{"formula": "SrCaAsBr", "sg": "P4/mmm, #123", "xc": "PET-MAD-S 1.6 (machine-learned potential)", "volume per atom [Å3/atom]": 29}
{"formula": "TiSiC2", "sg": "P63mc", "xc": "LDA", "remark": "without LO-TO splitting", "top zone-centre optical mode [1/cm]": 814}